Computed values

## P at the Σ13 (320)[001] symmetric tilt grain boundary in fcc Cu, area per solute atom of 0.69 nm²
r²SCAN results
remark: this method missed its lab check
E_seg,min (from a bulk Cu substitutional site, negative if bound): -0.80 eV

## Cr at the coincidence interface of Cu(111) with N-terminated TiN(111), substituting on the most compressed Cu site, one solute atom per 0.66 nm², matched at 4:3 surface cells, rotated by 30°, TiN strained by -2.4% and -2.4%
r²SCAN results
remark: not checked against measurements; an idealized interface, with no sites tried inside the TiN; the two sides sheared, so it depends on the coverage
impurity segregation energy with respect to the substitutional position in bulk Cu (negative = attractive): -0.09 eV